{"compound": "HfZr4O", "space_group": "#15", "method": "r2SCAN meta-GGA", "remark": "metallic, and in good metals electrons carry most of the heat", "electronic thermal conductivity κe at 300 K estimated using the Wiedemann-Franz law [W/(m·K)]": 7.5, "ratio of bulk modulus to shear modulus": 2.05, "P-wave velocity VP [km s⁻¹]": 5.11, "shear sound velocity [km s⁻¹]": 2.78, "average elastic wave velocity vm [km s⁻¹]": 3.10, "TD [K]": 341, "lower limit of lattice thermal conductivity [W/(m·K)]": 0.81}